Calculated properties

compound & space group & case & method & result \\
\hline
Cs1 In2 K1 Pb2 & P4mm, #99 & +3.38% shear strain between [100] and [001] & GGA-PBEsol & strain-induced change in total energy 0.726 meV per atom; shear component of the stress tensor 0.185 GPa \\
scheelite-type YVO4 & I4_1/a, #88 & -2% biaxial strain in the (100) plane & rev-vdW-DF2 & strain-induced change in total energy 6.489 meV per atom; mean in-plane stress σ_∥ (positive = tensile) -4.398 GPa \\
rhombohedral LaAlO3 & R-3c & +2% uniaxial strain along [11-20], other dimensions held & PET-MAD-S 1.6 (machine-learned potential) & strain-induced change in total energy 4.632 meV per atom; stress along the uniaxial loading direction (positive for tension) 6.695 GPa \\
Nb3MoRu2 & Cmmm & -0.75% biaxial strain in the (001) plane & PET-MAD-S 1.6 (machine-learned potential) & strain-induced change in total energy 2.024 meV per atom; mean in-plane stress σ_∥ (positive = tensile) -2.721 GPa \\